Calculated properties

Formula; Space group; Theory; Result
YInSe₃; No. 160; DD-RSH-CAM with spin-orbit coupling; calculated DD-RSH-CAM minimum direct gap minus fundamental gap 0.00 eV
baddeleyite-type NbON; P21/c; r²SCAN; electronic part of the relative permittivity at the r²SCAN level 9.39
Ca₃GaN₃; No. 176; HSE06; atomic volume 16 Å³ per atom
Ba₃Fe₂WO₉; No. 186; r2SCAN+U, with HSE06's ε∞; "highest piezoelectric coupling k² for thickness-longitudinal vibration 1.6 %; maximum longitudinal piezoelectric voltage coefficient 22.1 mV m/N; highest thin-film figure of merit for energy harvesting (e31,f²/ε) 1.1 GPa; maximum thickness-shear electromechanical coupling coefficient k² 2.8 %"